Calculated properties

Compound	Symmetry	System	Functional	Remark	Result
quartz (SiO2)	P3221, No. 154	Mg-Sn pair (MgSi–SnSi), spin-polarized, total moment 1 μB at charge state -1 and 0 μB at charge state -2, not the lowest-energy structure but a metastable one at charge state -2	DFT-r2SCAN	other motions may carry the capture; such barriers missed their lab check, and real ones can be far lower	Marcus capture barrier (hole capture at charge -2) 0.43 eV
TiSi	Pnma, No. 62	free-standing (010) slab, 0.91 nm thick,, 5-atomic-layer-thick film	DFT-r2SCAN	this method missed its lab check on elements' work functions	work function 3.93 eV
gas-phase reaction WF6 + SiH(NH2)3 → WHF5 + SiF(NH2)3	-	second reactant: a molecular model of a hydride on nitride; surface modeled: silicon nitride	PBE0-D3(BJ)//ωB97X-D3(BJ)	not checked against measurements	reaction enthalpy at 298 K 7.5 kJ/mol
beta-Ga2O3	-	substitutional Cr on the Ga site (CrGa), charge +2, spin 1/2, on the Ga site with 4 O at a mean 1.84 Å, about Cs symmetry, nucleus: O with 1 Cr at 1.69 Å and 1 Ga at 2.14 Å, 1.69 Å from the atom with the most spin	r²SCAN on HSE06 geometries	in a test radical the isotropic part was over 25% off the all-electron value	isotropic ¹⁷O hyperfine coupling a 0.25 MHz; axial ¹⁷O hyperfine coupling b (A∥ = a + 2b) -8.70 MHz